First-principles data

At the r2SCAN+rVV10 level, the (11-20) surface of BaSnF6 in R-3 shows an ionization potential of 9.7 eV.

According to DFT (r2SCAN), the (0001) face of PbAl2O(BO3)2 in R32, rhombohedral has an ionization potential of 5.5 eV.

According to r2SCAN+rVV10, the (11-20) face of ordered CdSe0.8S0.2 in P3m1, trigonal has an ionization potential of 6.1 eV.

At the DFT (r2SCAN) level, the (010) face of Zn3TeS2 in Cc, monoclinic shows an ionization potential of 5.9 eV.

According to DFT (r2SCAN), the (140) surface of TlCrO3 in Pnma has an ionization potential of 5.1 eV.

According to DFT (r2SCAN), the (001) face of orthorhombic BaSi2 in Pnma, orthorhombic has an ionization potential of 3.3 eV.

At the DFT (r2SCAN) level, the (112) face of Ca2BiMnO6 in P21/c, monoclinic shows an ionization potential of 5.5 eV.

At the DFT (r2SCAN) level, the (100) face of RbKS in Pnma, orthorhombic shows an ionization potential of 2.6 eV.

According to DFT (r2SCAN), the (100) surface of Mg2TeO5 in C2/c has an ionization potential of 7.0 eV.

According to r2SCAN+U, the (100) surface of Mn3(AsO4)2 in P21/c has an ionization potential of 6.6 eV.

At the DFT (r2SCAN) level, the (0001) face of Ba2Sr(PO4)2 in R-3m, rhombohedral shows an ionization potential of 4.1 eV.

At the DFT-PBEsol level, the (100) face of Ba4In6O13 in Iba2, orthorhombic shows an ionization potential of 5.4 eV.